Calculated properties

Formula; Symmetry; Theory; Magnetic moment [μB per atom]
Zr3Nb2Ga3B; P63/mcm; r2SCAN meta-GGA; 0.00
alpha-diplatinum silicide; -; r2SCAN meta-GGA; 0.00
LaZrSn; I4/mmm; r²SCAN+rVV10; 0.61
rock salt ThGe; -; r²SCAN+rVV10; 0.00
AgCd3Te4; P-43m; DFT (PBE); 0.00
K2PdH4; I4/mmm; r²SCAN+rVV10; 0.00
ZrTiSb2; P21; r2SCAN meta-GGA; 0.00
scheelite-type yttrium arsenate; -; r2SCAN meta-GGA; 0.00